* Co$_2$Fe$_2$PtNi$_3$ (I4mm): PET-OMat-S (machine-learned potential) volume 11.7 Å³/atom
* Cs$_2$VBr$_4$I$_2$ (I4/mmm): PBEsol (remark: doubtful: the cells may be in different spin or electronic states, so their differences needn't come from the stated change) magnetic moment 0.11 μB/atom
* RuPtCoAl3 (P4mm), -1.5% biaxial strain in the (001) plane: r²SCAN magnetic moment 0.06 μB/atom
* Ni6CuAgGa4 (I4/mmm), +1% biaxial strain in the (100) plane: r²SCAN lattice constant c 18.12 Å, density 9.102 g/cm³, mean distance to the nearest neighbour 2.457 Å, shortest distance from Ag to its first shell of neighbours 2.601 Å, longest distance from Ag to its first shell of neighbours 3.041 Å, strain normal to the (100) plane -0.866 %